dissociative electron attachment to gas-phase CuCl yielding Cl⁻ and Cu was studied in PBE0-D3(BJ)//ωB97X-D3(BJ) (remark: not checked against measurements), where its thermochemical threshold energy at 0 K equals 0.10 eV.
The reaction Co(CO)3(NO) → Co(CO)2(NO)* + CO on methylated amorphous SiO2 (a model of SiOCH), with 2.8 Si-CH3 and 1.4 OH per nm² (1.45 nm² cell) was studied in optB88-vdW//r²SCAN+rVV10 (remark: not checked against measurements; one patch of a glass that a learned potential made; the slab may have a lower form), where its reaction energy (from the separated reactants to the adsorbed products) equals 0.47 eV, its reaction energy (from the separated reactants to the separated products) equals 0.93 eV and its desorption energy of the gaseous product equals 0.46 eV.
gaseous FeI2(CO)3 (name: tricarbonyldiiodoiron) was studied in ωB97X-D3(BJ) (remark: a ground state's spin is unsure), where its lowest Hirshfeld spin population on one carbonyl ligand equals -0.03 and its highest Hirshfeld spin population on one carbonyl ligand equals 0.04.
Within r²SCAN+rVV10, Ge-substituted Pca2₁ Hf₀.₅Zr₀.₅O₂, 6.25% of cation sites (σ = 0, Hf₁₅Zr₁₅Ge₂O₆₄ SQS (one configuration), monodomain, direction 1 = longest axis, direction 3 = +P defined from the fluorite structure) (remark: not checked against measurements) is found to have an elastic constant C44 of 84 GPa, an elastic constant C55 of 69 GPa and an elastic constant C66 of 111 GPa.
The reaction [C2H5O]* + MoF6 → F* + [C2H5O]MoF5 at a full inhibitor layer of ethanol (bound by EtOH + OH* → C2H5O* + H2O; 5.4 per nm²), less one molecule per cell, on amorphous Al2O3 with 7.2 OH per nm² (1.11 nm² cell, gas at 10 Pa) was studied in transition-state theory on rev-vdW-DF2//r²SCAN+rVV10 (remark: not checked against measurements; from a constrained structure, not a true saddle; one patch of a glass that a learned potential made; the slab has a lower form; with estimated vibrations), where its Arrhenius activation energy of the reaction from the adsorbed state (400 °C) equals 0.49 eV, its log10 of the rate constant of the reaction from the adsorbed state in s⁻¹ (400 °C) equals 9.6, its log10 of the reverse rate constant in s⁻¹ (400 °C) equals 3.2 and its log10 of the reaction probability per collision (400 °C) equals -4.1.
A nitrogen-on-oxygen substitution in rutile tin dioxide (P4₂/mnm) (charge 0, spin 1/2, about C2v symmetry, nucleus: O with 3 Sn at 2.06 to 2.07 Å, 2.93 Å from the atom with the most spin, mean of 4 alike, the higher in isotropic coupling's size of 2 such) was studied in r²SCAN on HSE06 geometries, where its quadrupole coupling eQVzz/h of ¹⁷O equals 6.21 MHz and its net spin on the atom (in its Voronoi cell) equals 0.014 electrons.
An In atom (bonded to 5 O; 3.79 Å from the defect) at an O vacancy holding two H (charge 0; as two H on metals; the missing O was bonded to 4 In; nearest metals In at 2.1 Å, In at 2.4 Å, In at 2.7 Å, In at 2.8 Å and In at 3.5 Å) in amorphous In2O3 was studied in r²SCAN (remark: not checked against measurements; a learned potential made the glass; includes a lasting rearrangement of the glass; with the core hole its sign may differ), where its initial-state In 1s binding-energy shift (relative to its element's mean in the defect-free film) equals 0.23 eV and its initial-state In 1s binding-energy shift (relative to the same atom without the defect) equals 0.08 eV.
Within PBE0-D3(BJ)//ωB97X-D3(BJ), the gas-phase EI fragmentation Rh(OAc)₃ + e⁻ → [OAc]⁺ (rearrangement ion) + Rh(OAc)₂ + 2e⁻ (remark: not checked against measurements) is found to have a thermochemical threshold energy at 0 K of 10.73 eV.
One Ne atom in non-crystalline TiO₂ (at the transition state in the bottleneck of one simulation cell, within a ring of 5 Ti and 5 O, centered 1.79 Å from the nearest atom of the unperturbed glass, shortest contact Ne···O 2.18 Å) was studied in r²SCAN+rVV10 (remark: a learned potential made the glass), where its Bader charge of Ne equals -0.06 e, its largest displacement of an atom of the glass equals 0.54 Å and its strain energy of the glass equals 0.76 eV.
Within r²SCAN ΔSCF on r²SCAN+rVV10 geometries, a C atom (in C11H24N3Zr; bonded to 3 H and N; one of 6 alike) of reacted ZrCp(NMe2)3 (turned into C11H24N3Zr (with H from the slab, on Ga and O)) on amorphous InGaZnO4 with 6.9 OH per nm² (coverage 0.86 per nm²) (remark: not checked against measurements; one small patch, and a learned potential made the glass; the surface is metastable, as it has a lower form; other products may be lower) is found to have a core-level C 1s binding-energy shift (relative to C bonded to 3 H and N in gaseous ZrCp(NMe2)3) of 0.38 eV, an initial-state part of the C 1s shift (relative to C bonded to 3 H and N in gaseous ZrCp(NMe2)3) of 1.19 eV and a final-state (screening) part of the C 1s shift (relative to C bonded to 3 H and N in gaseous ZrCp(NMe2)3) of -0.81 eV.
Within LAK on r²SCAN geometries, an O atom (bonded to 3 In and 1 Zn; 2.64 Å from the defect) at an O vacancy holding one H (charge +1; as H on metal; the missing O was bonded to 4 In and 1 Zn; nearest metals Zn at 1.9 Å, In at 2.4 Å, In at 2.6 Å, In at 2.8 Å and In at 2.8 Å) in amorphous indium-zinc oxide (5:1 In:Zn) (remark: such values missed their lab check; a learned potential made the glass) is found to have a quadrupole coupling C_Q of ¹⁷O of -1.72 MHz.
Within r²SCAN, a strontium-on-gallium substitution in gallium arsenide (GaAs) is found to have a distance from the Sr atom to its nearest neighbour, As (charge 0) of 2.79 Å, a displacement of the Sr atom from the lattice site (charge 0) of 1.02 Å, a distance from the Sr atom to its nearest neighbour, As (charge -1) of 2.81 Å and a displacement of the Sr atom from the lattice site (charge -1) of 0.96 Å.
cubic hafnium nitride (HfN) (Fm3̄m) (under [100] uniaxial tensile stress) was studied in r²SCAN, where its true tensile stress (at 1% tensile strain) equals 5.72 GPa, its true tensile stress (at 2.5% tensile strain) equals 12.9 GPa, its true tensile stress (at 5% tensile strain) equals 22.0 GPa and its true tensile stress (at 7.5% tensile strain) equals 28.7 GPa.
Within transition-state theory on rev-vdW-DF2//r²SCAN+rVV10, the reaction HfCl4 → HfCl3* + Cl* at a full inhibitor layer of acetylacetone (enol) (bound by Hacac → C5H7O2* + ½ H2; 3.4 per nm²) on pristine (100) surface of TiN (1.78 nm² supercell, gas pressure 10 Pa) (remark: not checked against measurements; from a constrained structure, not a true saddle; the product can fall back, so it assumes a further step that takes 1 s; with estimated vibrations) is found to have a log10 of the net rate per site in s⁻¹, ignoring competing reactions (150 °C) of -18.7, a log10 of the net rate per site in s⁻¹, ignoring competing reactions (250 °C) of -17.6 and a log10 of the net rate per site in s⁻¹, ignoring competing reactions (350 °C) of -16.9.
Within PBEsol on HSE06 geometries, a hydrogen interstitial defect complexed with a magnesium-on-silicon substitution in 4H-silicon carbide (P6₃mc) (4H polytype, charge 0, spin 1/2, on the quasi-cubic site of Si, about C1 symmetry, nucleus: Si with 4 C at 1.86 to 1.91 Å, 1.87 Å from the atom with the most spin) is found to have a net spin on the atom (in its Voronoi cell) of 0.008 electrons.
Within PBEsol on HSE06 geometries, an iron-on-silicon substitution in beta-silicon nitride (charge +1, spin 5/2, about Cs symmetry, nucleus: Si with 4 N at 1.71 to 1.76 Å, 3.23 Å from the atom with the most spin) (remark: a state with opposed spins is lower; not HSE06's ground state; not a gapped ground state in this method) is found to have a net spin on the atom (in its Voronoi cell) of 0.012 electrons.